First-principles data

According to r²SCAN+rVV10, a slab model of the monoclinic ZrO2 (011) surface (P21/c, free-standing, 8 cation layers) (1 × (2 N replacing 3 O) per surface in a 38 Å² cell) (remark: not checked against measurements) has a surface stress along the 5.13 Å cell edge (tensile positive) of -1.97 N/m, an in-plane surface stress normal to the 5.13 Å lattice vector (positive = tensile) of 3.07 N/m and a magnitude of the shear component of the surface stress along the 5.13 Å axis of 1.31 N/m.